{"compound": "2H-aluminum nitride", "system": "nickel-for-aluminum substitution, charge -1, spin 1, about Cs symmetry, nucleus: Al with 4 N at 1.86 to 1.90 Å, 3.04 Å from the atom with the most spin", "method": "DD-PBE0 on HSE06 geometries", "²⁷Al quadrupolar coupling constant [MHz]": -2.42, "Voronoi spin population of the atom [electrons]": 0.002}
{"compound": "α-alumina", "system": "nitrogen-for-oxygen substitution complexed with the copper interstitial, charge +3, spin 3/2, about C1 symmetry, nucleus: Al with 5 O at 1.78 to 2.03 Å, 1 N at 1.99 Å and 1 Cu at 2.28 Å, 1.99 Å from the atom with the most spin", "method": "HSE06", "²⁷Al quadrupolar coupling constant [MHz]": -4.99, "η_Q": 0.40, "Voronoi spin population of the atom [electrons]": -0.004, "integrated s spin density inside the atomic PAW sphere [electrons]": -0.003, "p-projected spin magnetization within the atom's PAW sphere [electrons]": -0.003, "d-orbital spin population in the atom's PAW sphere [electrons]": 0.001}